First-principles data

Crystal & Space group & Case & Functional & Result \\
\hline
delafossite CuInO2 & R-3m & +1.5% uniaxial strain along [11-20], other dimensions held & DFT-PBEsol & strain energy 1.657 meV per atom; uniaxial normal stress (compression negative) 2.560 GPa \\
Al$_{2}$PSb & R3m & -1.2% equibiaxial strain in (0001) & LAK & strain energy 3.549 meV per atom; average of the two in-plane principal stresses (tension taken as positive) -1.875 GPa \\
2H-silicon carbide & P6$_{3}$mc & +1% [11-20] uniaxial strain, lateral dimensions fixed & GFN1-xTB (tight binding) & strain energy 1.379 meV per atom; uniaxial normal stress (compression negative) 3.876 GPa \\
InGaSTe & Pm & +2% equibiaxial strain in (001) & DFT-PBEsol & strain energy 2.739 meV per atom; average of the two in-plane principal stresses (tension taken as positive) 0.814 GPa \\
Y$_{2}$ZnIn & P4/mmm & uniaxial strain ε = -1.2% along [001] & MACE-MPA-0 (machine-learned potential) & strain energy 0.452 meV per atom; uniaxial normal stress (compression negative) -0.491 GPa \\
niobium & - & uniaxial strain ε = +1.5% along [001] & PET-MAD-S 1.6 (machine-learned potential) & strain energy 0.786 meV per atom; uniaxial normal stress (compression negative) 1.022 GPa \\
cubic boron phosphide & - & uniaxial strain ε = -2.4% along [001] & BLYP & strain energy 6.843 meV per atom; uniaxial normal stress (compression negative) -7.420 GPa \\
CdBe$_{4}$S$_{2}$Se$_{3}$ & Imm2 & +3% [010] uniaxial strain, lateral dimensions fixed & DFT (LDA) & strain energy 6.635 meV per atom; uniaxial normal stress (compression negative) 4.144 GPa \\
CdSe & Fm-3m & +2.4% biaxial strain in the (110) plane, other dimensions held & PET-MAD-S 1.6 (machine-learned potential) & strain energy 10.95 meV per atom; average of the two in-plane principal stresses (tension taken as positive) 3.069 GPa \\
Cd2Hg2ZnS5 & I-4m2 & -1% biaxial strain in the (001) plane & Stillinger-Weber (force field) & strain energy 1.612 meV per atom; average of the two in-plane principal stresses (tension taken as positive) -1.091 GPa \\
Be$_{2}$Al$_{2}$Si$_{2}$P$_{5}$N & P1 & uniaxial strain ε = -2.4% along [100] & SevenNet-l3i5 (machine-learned potential) & strain energy 2.443 meV per atom; uniaxial normal stress (compression negative) -2.016 GPa \\
SnGe2Si5 & P-42m & +2% uniaxial strain along [001], other dimensions held & DFT-r2SCAN & strain energy 3.760 meV per atom; uniaxial normal stress (compression negative) 2.756 GPa \\